B3AlN3As (P3m1) / PBEsol / ρ_calc 4.177 g/cm3 / average nearest-neighbor distance ⟨dNN⟩ 1.711 Å / lattice constant a 2.603 Å / cell length c 23.90 Å / first-shell ⟨d⟩ at the B site 1.582 Å
rock-salt GeC, +3% biaxial strain in the (001) plane / r²SCAN / ρ_calc 6.602 g/cm3 / average nearest-neighbor distance ⟨dNN⟩ 2.123 Å / minimum first-shell distance around C 2.123 Å / longest C–neighbour distance in the first coordination sphere 2.239 Å / perpendicular strain ε⊥ along the (001) normal -2.371 %
SnS2 (Imma) / PBE+D3(BJ) / ρ_calc 4.359 g/cm3 / average nearest-neighbor distance ⟨dNN⟩ 2.522 Å / lattice constant a 7.602 Å / length of lattice vector b 8.515 Å / cell length c 8.608 Å / minimum nearest-neighbour distance for Sn 2.511 Å; vs experiment: SnS2 (berndtite, P-3m1): density = 4.5 g/cm³ (synthetic)
TaNbP8 (P4/mmm) / PBEsol / ρ_calc 5.311 g/cm3 / average nearest-neighbor distance ⟨dNN⟩ 2.294 Å / lattice constant a 5.079 Å / cell length c 6.322 Å / mean P-site bond distance (CN = 5) 2.486 Å
Se (Pm-3m) / PBE+D3(BJ) / ρ_calc 6.047 g/cm3 / average nearest-neighbor distance ⟨dNN⟩ 2.789 Å / lattice constant a 2.789 Å / minimum nearest-neighbour distance for Se 2.789 Å; vs experiment: Se (phase not stated): density = 4800 kg/m³ (at STP)
YTiCoNi (Pmc21) / PBE / ρ_calc 6.271 g/cm3 / average nearest-neighbor distance ⟨dNN⟩ 2.494 Å / lattice constant a 4.154 Å / length of lattice vector b 5.097 Å / cell length c 6.365 Å / mean Ti-site bond distance (CN = 7) 2.683 Å
LiNiOS (P3m1) / PBEsol / ρ_calc 4.260 g/cm3 / average nearest-neighbor distance ⟨dNN⟩ 2.101 Å / lattice constant a 3.005 Å / cell length c 5.667 Å / mean Ni-site bond distance (CN = 7) 2.147 Å
GeSiO4 (C2) / PBE / ρ_calc 2.798 g/cm3 / average nearest-neighbor distance ⟨dNN⟩ 1.683 Å / lattice constant a 9.009 Å / length of lattice vector b 5.108 Å / cell length c 8.497 Å / lattice parameter β (conventional cell) 90.96 deg